First-principles data

rhombohedral indium fluoride (011̄2) with a hexagonal vanadium aluminum carbide (0001) overlayer, fit 2 by r2SCAN+rVV10 -> shortest film–substrate distance 1.79 Å, interface dipole barrier 0.0305 eV
CuPd(110)–Pb-terminated tetragonal perovskite-type lead titanate (100) interface by r2SCAN+rVV10 -> film–substrate separation 2.32 Å
GaN/In0.25Ga0.75N on GaN(10−10) by HSE06 with spin–orbit coupling -> conduction-band edge of In₀.₂₅Ga₀.₇₅N above that of GaN -0.589 eV, computed bandgap of GaN 3.22 eV, computed bandgap of In₀.₂₅Ga₀.₇₅N 2.43 eV
In0.25Ga0.75As0.25Sb0.75/GaSb on GaSb(001) by HSE06 with spin–orbit coupling -> conduction-band edge of GaSb above that of In₀.₂₅Ga₀.₇₅As₀.₂₅Sb₀.₇₅ 0.331 eV, valence-band edge of In₀.₂₅Ga₀.₇₅As₀.₂₅Sb₀.₇₅ above that of GaSb -0.0426 eV, computed bandgap of In₀.₂₅Ga₀.₇₅As₀.₂₅Sb₀.₇₅ 0.301 eV, computed bandgap of GaSb 0.589 eV
monoclinic Ni₃Sn₄(001) with an orthorhombic scandium monosilicide (010) overlayer, fit 4 by r2SCAN+rVV10 -> ideal work of separation 2.01 J m⁻², shortest film–substrate distance 2.38 Å, work function of ScSi minus that of Ni₃Sn₄ -1.72 eV
rhodium(001)–zircon-type hafnium silicate (101) interface by r2SCAN+rVV10 with HSE06 band edges -> electron barrier height 3.90 eV
titanium aluminide on cadmium telluride (110) by r2SCAN -> interfacial energy 0.845 J m⁻²
hexagonal silicon nitride (101̄0) with a fcc platinum(100) overlayer, fit 3 by r2SCAN+rVV10 -> shortest film–substrate distance 2.04 Å, interface dipole barrier -0.403 eV
ordered Hf₀.₂Ti₀.₈C (I4/mmm), partner: MgO(001) by r2SCAN+rVV10 -> r2SCAN+rVV10 work of adhesion to MgO(001) 2.33 J m⁻²
CaSb (P63/mmc) by r2SCAN -> mean atomic volume 32.3 A^3/atom
osmium(0001)–C-terminated ζ-Fe2N-type ditungsten carbide (110) interface by r2SCAN+rVV10 -> ideal work of separation 4.11 J m⁻², work of adhesion (lesser of the work of separation and twice the metal surface energy) 4.11 J m⁻², Young's contact angle 82.7 deg, film–substrate separation 1.66 Å
Os1 V2 W2 (I4/mmm) by PBEsol -> mean atomic volume 14.2 A^3/atom
hexagonal lanthanum(0001)/trigonal CaMg₂Bi₂(0001) by r2SCAN+rVV10 with HSE06 band edges (remark: this method failed a lab check: a barrier's change between two metals on one substrate) -> electron barrier height 0.406 eV
hafnium oxide (010) [Pbca] with a rhombohedral ZnPdF₆(011̄2) overlayer by r2SCAN+rVV10 -> ideal work of separation 1.58 J m⁻², shortest film–substrate distance 1.93 Å, interface dipole barrier 0.967 eV
palmierite-type barium orthovanadate (0001) on a hexagonal perovskite Ba₅Nb₄O₁₅(0001) substrate by r2SCAN+rVV10 with HSE06 band edges -> valence-band edge of Ba₃V₂O₈ above that of Ba₅Nb₄O₁₅ -0.0993 eV, conduction-band edge of Ba₃V₂O₈ above that of Ba₅Nb₄O₁₅ 1.14 eV
tin selenide (100) [Pnma] with a cubic sodium sulfide (111) overlayer by r2SCAN+rVV10 -> ideal work of separation 0.363 J m⁻², shortest film–substrate distance 3.04 Å, interface dipole barrier -1.16 eV